First-principles data

[r²SCAN] AgCu [P21/m, #11]: cell volume per atom = 14.5 Å^3/atom
[LDA] GeScSbTe4 [Cm, #8]: calculated VBM–CBM gap = 0.00 eV